Simulation summary

Si1 Ti1 (Pnma), anti-site disordering, degree of long-range order 0.75 on a scale from 0 (random) to 1 (ordered), ferromagnetic initial guess by LDA on PBEsol geometries (remark: the lattice partly rebuilt itself on relaxing; a cell changed shape, which a film might not allow; relaxed without spin) → mean size of an atom's magnetic moment 0.00 μB, largest size of an atom's magnetic moment 0.00 μB
Ni₇₂Al₁₈O₁₀ as a non-crystalline solid, melt-and-quench model, FM starting guess for the moments by LDA on PBEsol geometries (remark: its elements have begun to separate, so it may depend on the cell's size; a learned potential made the glass) → mean size of an atom's magnetic moment 0.17 μB, largest size of an atom's magnetic moment 0.52 μB